{"compound": "Sr2AuTl", "space_group": "No. 225", "system": "species: N2, one step: N2", "method": "r²SCAN", "energy given off on taking up N2 [eV per molecule]": 1.45, "mass that the first step takes up as N2 [%]": 0.8}
{"compound": "half-Heusler LaPtBi", "space_group": "F-43m", "method": "r²SCAN", "energy given off on taking up N2 [eV per molecule]": 1.02, "mass that the first step takes up as N2 [%]": 2.6}
{"compound": "YPtGe", "space_group": "No. 109", "method": "r²SCAN", "energy given off on taking up N2 [eV per molecule]": 2.50, "mass that the first step takes up as N2 [%]": 2.0}